HSE06 hybrid DFT run on NbRuZn in P6₃/mmc, #194 finished: calculated energy band gap = 0.00 eV
PBEsol+D3(BJ)+SOC run on Ac₂H₄S₂Sr in I4/mmm, #139 finished: Debye characteristic temperature from elastic data = 334.1 K
MACE-MPA-0 (machine-learned potential) run on AgCl₆Cs₂Ir in Fm3̄m, #225 finished: min. optical phonon freq. at Γ (imag. as negative) = 38.87 cm^-1
r2SCAN+D3(BJ) run on cotunnite-type zirconium(IV) oxide in Pnma, #62 finished: average ε∞ = 5.763, long-wavelength refractive index n∞ averaged over polarisation directions = 2.401; vs measured: ZrO2 (phase not stated): electronic permittivity = 4.8 (from refractive index squared), refractive index = 2.19 (average index)
MACE-MPA-0 (machine-learned potential) run on NbRuIr in P63/mmc finished: min. optical phonon freq. at Γ (imag. as negative) = 76.29 cm^-1
HSE12 run on NaGeSb in P3m1 finished: calculated direct gap Eg,dir = 1.130 eV
DFT (PBEsol) run on B₂NbW in Amm2, #38 finished: V/N = 10.7 Å3/atom
DFT (PBEsol) run on Al₃Nb₂ in P4/m, #83 finished: mean density of states in a window of roughly ±0.2 eV centred on EF = 0.500 states/eV per atom
SG4 run on BaMg2Cu2 in I4/mmm, -1.5% uniaxial strain along [001] finished: mean density of states in a window of roughly ±0.2 eV centred on EF = 0.583 states/eV per atom, σ (uniaxial, tension positive) = -0.472 GPa
HSE06 hybrid DFT run on Al₂Cu₂YZr in P6̄m2, #187 finished: V/N = 18.6 Å3/atom
PET-OMAD-S (machine-learned potential) run on CdHg₂Se₅Zn₂ in R3m, #160 finished: bulk modulus B = 54 GPa
r2SCAN meta-GGA run on GaInV₁₀ in C2/m, #12 finished: cell parameter a = 8.743 Å, lattice parameter b = 6.195 Å, unit-cell parameter c = 6.558 Å, theoretical density = 6.882 g/cm^3, mean nearest-neighbour distance = 2.504 Å, lattice angle β of the conventional cell = 109.5 deg
SevenNet-0+D3(BJ) (machine-learned potential) run on As₂BaO₄ in R3̄m, #166 finished: formation energy from the elements = -1.57 eV atom⁻¹
HISS run on Sr3PbO4 in Amm2, +1.5% biaxial strain in the (100) plane finished: calculated energy band gap = 3.13 eV
rVV10 run on GaInSeTe in P3m1, #156, under biaxial strain of -1.5% in the (0001) plane (remark: without LO-TO splitting) finished: highest optical phonon frequency at Γ = 242 cm^-1
DFT-LDA run on Se₂SnTe₂Ti in C2, #5 finished: Γ-point frequency of the computational cell's topmost phonon branch = 351.9 cm^-1
HSE06 hybrid DFT run on C₃Si₂Zr in Imm2, #44, under biaxial strain of -2.4% in the (100) plane finished: V/N = 11.6 Å3/atom
r2SCAN meta-GGA run on AgAu₆CuSc₄ in I4mm, #107 finished: mean density of states in a window of roughly ±0.4 eV centred on EF = 0.334 states/eV per atom, Γ-point frequency of the computational cell's topmost phonon branch = 242.4 cm^-1, ΔH_mix relative to Sc₂Au₃Ag (P4mm) and Sc₂Au₃Cu (P4mm) = 5.544 meV per atom
DFT (PBEsol) run on Ru₃SiZn₂ in Cmmm, #65 finished: min. optical phonon freq. at Γ (imag. as negative) = 66.33 cm^-1
r2SCAN meta-GGA run on Al₃BiIn₄P₆ in Cm, #8 finished: formation energy from the elements = -0.42 eV atom⁻¹
HSE06+D3(BJ) run on C₂Nb₃Se₄Ta in Cm, #8 finished: V/N = 16.2 Å3/atom
PET-OMAD-S (machine-learned potential) run on Ge₄Pb₃Sn₅ in P3m1, #156 finished: V/N = 32.1 Å3/atom
TM run on Cd₂SSe₂TeZn₂ in Amm2, #38 (remark: doubtful: it includes the strain energy of another functional's geometry) finished: formation energy from the elements = -0.49 eV atom⁻¹
r2SCAN meta-GGA run on BrCs₂IO₈ in I4̄m2, #119, (001) biaxial strain, ε∥ = +1.5%, ε⊥ = 0 finished: E(ε) − E(0) = 1.127 meV per atom, half-trace of the in-plane stress tensor (compression negative) = 0.545 GPa